Calculated properties

Within CCSD(T)//ωB97X-D3(BJ), the gas-phase dissociative electron attachment e⁻ + AlF3(PMe3) → AlF3⁻ + PMe3 (remark: not checked against measurements) is found to have a thermodynamic energy threshold E_thr at 0 K of 0.55 eV.

e⁻ + Mg(OH)(N,N'-dimethylacetamidinate) → Mg(OH) + rearranged N,N'-dimethylacetamidinate⁺ + 2 e⁻ in the gas phase (Me-amd: N,N'-dimethylacetamidinato) was studied in ωB97M-V//ωB97X-D3(BJ) (remark: not checked against measurements), where its thermodynamic energy threshold E_thr at 0 K equals 12.55 eV.

the gas-phase dissociative electron attachment e⁻ + PCl2(OtBu) → PCl(OtBu)⁻ + Cl was studied in CCSD(T)//ωB97X-D3(BJ) (remark: not checked against measurements), where its thermodynamic energy threshold E_thr at 0 K equals 2.30 eV.

Within r2SCAN-D4//ωB97X-D3(BJ), the gas-phase ion-pair formation e⁻ + ScH(NMe2)2 → ScH(NMe2)⁻ + NMe2⁺ (rearranged) + e⁻ (remark: not checked against measurements) is found to have a thermodynamic energy threshold E_thr at 0 K of 9.01 eV.

the gas-phase ion-pair formation e⁻ + Zr(OEt)2 → Zr(OEt)⁺ + OEt⁻ + e⁻ was studied in CCSD(T)//ωB97X-D3(BJ) (remark: not checked against measurements; a ground state's spin is unsure), where its thermodynamic energy threshold E_thr at 0 K equals 9.34 eV.

Within ωB97M-V//ωB97X-D3(BJ), the gas-phase dissociative electron attachment e⁻ + SbCl3(NMe3) → SbCl2(NMe3)⁻ + Cl (remark: not checked against measurements) is found to have a thermodynamic energy threshold E_thr at 0 K of 1.81 eV.

Within r2SCAN-D4//ωB97X-D3(BJ), the fragmentation of an isolated ZrCl₃(NiPr₂) molecule into ZrCl₃⁻ and NiPr₂ upon electron attachment (remark: not checked against measurements; a ground state's spin is unsure) is found to have a thermodynamic energy threshold E_thr at 0 K of 2.48 eV.

Within r2SCAN-D4//ωB97X-D3(BJ), the gas-phase dissociative electron attachment e⁻ + Mg(OiPr)2 → Mg(OiPr)⁻ + OiPr (remark: not checked against measurements) is found to have a thermodynamic energy threshold E_thr at 0 K of 2.70 eV.

Within ωB97M-V//ωB97X-D3(BJ), the gas-phase dissociative electron attachment e⁻ + Cu(nacnac)(NCMe) → Cu(NCMe) + nacnac⁻ (NCMe: acetonitrile, nacnac: N,N'-dimethyl-2,4-pentanediiminato) (remark: not checked against measurements) is found to have a thermodynamic energy threshold E_thr at 0 K of 2.27 eV.

the gas-phase ion-pair formation e⁻ + LaCl2(NHtBu) → LaCl2⁻ + NHtBu⁺ (rearranged) + e⁻ was studied in PBE0-D3(BJ)//ωB97X-D3(BJ) (remark: not checked against measurements), where its thermodynamic energy threshold E_thr at 0 K equals 7.70 eV.

the gas-phase dissociative ionization e⁻ + RhCp(vtms)(CO) → RhCp(vtms)⁺ + CO + 2 e⁻ (vtms: vinyltrimethylsilane) was studied in r2SCAN-D4//ωB97X-D3(BJ) (remark: not checked against measurements), where its thermodynamic energy threshold E_thr at 0 K equals 8.24 eV.

the gas-phase dissociative ionization e⁻ + Y(OAc)3 → Y(OAc)2⁺ + OAc + 2 e⁻ was studied in r2SCAN-D4//ωB97X-D3(BJ) (remark: not checked against measurements), where its thermodynamic energy threshold E_thr at 0 K equals 10.94 eV.